## clean (010) surface of β-Ga2O3, surface Ga atom (bonded to 3 O, and to N of the adsorbate; 0.2 Å below the adsorbate-free surface's top heavy atom; one of 2 alike) beside the adsorbed product of the step Hf(NMe2)4 → Hf(NMe2)3* + NMe2*, surface concentration Γ = 0.73 nm⁻²
PBEsol ΔSCF on r²SCAN+rVV10 geometries results
remark: its lab check passed, but had no case like this; the surface is metastable, as it has a lower form; its calibration, in a metal, may not carry over; the product may have lower forms
Ga 2p3/2 core-level binding energy (CLBE, from the surface's pre-adsorption vacuum level, aligned to one measured peak): 1122.98 eV

## clean GaAs(110) surface, surface Ga atom (bonded to 3 As, and to I of the adsorbate; 0.2 Å below the adsorbate-free surface's top heavy atom) beside reacted SiH2I2 (split into H2ISi (on As) and I (on Ga)), surface concentration Γ = 0.74 nm⁻²
HSE06 ΔSCF on r²SCAN+rVV10 geometries results
remark: its lab check passed, but had no case like this; its calibration, in a metal, may not carry over; other products may be lower
Ga 2p3/2 core-level binding energy (CLBE, from the surface's pre-adsorption vacuum level, aligned to one measured peak): 1122.04 eV

## p(2×2) asymmetric-dimer phase of clean Si0.5Ge0.5(100), Ga atom (in C2H6Ga; bonded to 2 C, and to Ge of the surface) of reacted GaMe3 (split into C2H6Ga (on Ge) and CH3 (on Si)), surface concentration Γ = 0.82 nm⁻²
PBEsol ΔSCF on r²SCAN+rVV10 geometries results
remark: its lab check passed, but had no case like this; one random arrangement of the alloy; its calibration, in a metal, may not carry over; other products may be lower
Ga 2p3/2 core-level binding energy (CLBE, from the surface's pre-adsorption vacuum level, aligned to one measured peak): 1121.86 eV

## non-crystalline Si2N2O with 1.7 NH2, 3.4 OH and 3.4 NH terminations per nm², Ga atom (bonded to 3 C, and to O of the surface) of intact adsorbed GaMe3, surface concentration Γ = 0.85 nm⁻²
HSE06 ΔSCF on r²SCAN+rVV10 geometries results
remark: its lab check passed, but had no case like this; one small patch, and a learned potential made the glass; the surface is metastable, as it has a lower form; its calibration, in a metal, may not carry over
Ga 2p3/2 core-level binding energy (CLBE, from the surface's pre-adsorption vacuum level, aligned to one measured peak): 1121.28 eV

## bare Co(0001), Ga atom (bonded to 3 C, and to 3 Co of the surface) of intact adsorbed GaEt3, coverage 1.19 per nm²
PBEsol ΔSCF on r²SCAN+rVV10 geometries results
remark: its lab check passed, but had no case like this; its calibration, in a metal, may not carry over; at best metastable, as a reacted form is lower
binding energy of the Ga 2p3/2 photoemission line (zero at the Fermi level, calibrated using one measured line): 1115.59 eV

## amorphous InGaZnO4 surface at a coverage of 6.9 OH per nm², surface Ga atom (bonded to 3 O, and to N of the adsorbate; 1.0 Å below the adsorbate-free surface's top heavy atom) beside reacted Zr(NEtMe)4 (turned into C12H33N4Zr (with H from the slab, on Ga and O)), surface concentration Γ = 0.43 nm⁻²
r²SCAN ΔSCF on r²SCAN+rVV10 geometries results
remark: its lab check passed, but had no case like this; one small patch, and a learned potential made the glass; the surface is metastable, as it has a lower form; its calibration, in a metal, may not carry over; other products may be lower
Ga 2p3/2 core-level binding energy (CLBE, from the surface's pre-adsorption vacuum level, aligned to one measured peak): 1121.83 eV

## clean GaN(10-10) surface, surface Ga atom (bonded to 3 N, and to O of the adsorbate; level with the adsorbate-free surface's top heavy atom) beside intact adsorbed iPrOH, surface concentration Γ = 1.01 nm⁻²
r²SCAN ΔSCF on r²SCAN+rVV10 geometries results
remark: its lab check passed, but had no case like this; its calibration, in a metal, may not carry over; at best metastable, as a reacted form is lower
Ga 2p3/2 core-level binding energy (CLBE, from the surface's pre-adsorption vacuum level, aligned to one measured peak): 1121.88 eV